First-principles data

| formula | space group | method | reflectance trough wavelength [nm] | minimum reflectance of the dip [%] |
|---|---|---|---|---|
| Sr3La3ScTe8 | R-3m | r²SCAN+rVV10 | 400 | 24 |
| yttrium sulfide (Y5S6) | C2/m | r2SCAN | 510 | 4 |
| ordered ZrPdCuIn0.5Al0.5 | P-4m2 | r2SCAN | 420 | 37 |
| titanium tantalum telluride (TiTaTe4) | P-3m1 | r²SCAN+rVV10 | 470 | 31 |
| intermetallic Ni2PdGa3 | P4/mmm | r2SCAN | 650 | 38 |
| perovskite CaFeO3 | Pnma | r²SCAN+U | 660 | 23 |
| intermetallic Na4CdTl3 | P-4m2 | r2SCAN | 440 | 66 |
| lithium copper selenide (LiCu2Se2) | P-3m1 | r2SCAN | 650 | 7 |